niobium carbide (NbC) in Fm-3m, Cl bound to the C vacancy, 6 Nb and 12 C around the chlorine atom by PBEsol on rescaled r²SCAN geometries (remark: not checked against measurements; the small cell strains the interstitial, raising its energy) => ZPE-uncorrected E_bind(Cl_i–vacancy) with attraction taken as positive 4.70 eV, trapping energy of interstitial chlorine at the vacancy (positive if trapping is favourable, including r2SCAN zero-point energy) 4.70 eV
niobium diboride (NbB2) in P6/mmm, Cl bound to the B vacancy, nearest neighbors of Cl: 1 B by PBEsol on rescaled r²SCAN geometries (remark: not checked against measurements; the real crystal is probably full of vacancies, unlike this ideal one; the small cell strains the interstitial, raising its energy) => ZPE-uncorrected E_bind(Cl_i–vacancy) with attraction taken as positive 3.42 eV, trapping energy of interstitial chlorine at the vacancy (positive if trapping is favourable, including r2SCAN zero-point energy) 3.45 eV
titanium disilicide (TiSi2) in Cmcm, Cl bound to the Ti vacancy, nearest neighbors of Cl: 8 Si by r²SCAN+rVV10 on rescaled r²SCAN geometries (remark: not checked against measurements) => ZPE-uncorrected E_bind(Cl_i–vacancy) with attraction taken as positive 2.98 eV, trapping energy of interstitial chlorine at the vacancy (positive if trapping is favourable, including r2SCAN zero-point energy) 3.01 eV
trimolybdenum silicide (Mo3Si) in Pm-3n, Cl bound to the Si vacancy, nearest neighbors of Cl: 12 Mo by DFT-r2SCAN (remark: not checked against measurements) => ZPE-uncorrected E_bind(Cl_i–vacancy) with attraction taken as positive 6.22 eV, E_b of interstitial Cl to the vacancy (with ZPE, E_b > 0 for attraction) 6.26 eV